DFT results

formula, space group, system, functional, remark, result
LaCuIrGe2, I-4m2, "(100) surface, 4.2 Å film", BEEF-vdW, -, electron work function 3.97 eV
MoPt2, Cmcm, "Pb substitutional on Mo, 1-in-12 replacement", r2SCAN-L, doubtful: it includes the strain energy of another functional's geometry, energy of substitution 2.13 eV